First-principles data

With hybrid DFT (HSE06), we obtain for NbAlCa2O6 (Fm-3m) (lattice parameters set to Sr2AlNbO6 values) a calculated band gap of 4.53 eV.
With DFT-PBEsol, we obtain for PdMnYGe2 (I-4m2) a calculated band gap of 0.00 eV.
Calculations on Ir6Ru2Cr (C2/m) with hybrid DFT (HSE06) yield a calculated band gap of 0.00 eV.
Calculations on ZnPd3Sr2Ge4 (P-4m2) (uniaxial ε_[001] = +1%, ε_⊥ = 0) with hybrid DFT (HSE06) yield a calculated band gap of 0.00 eV.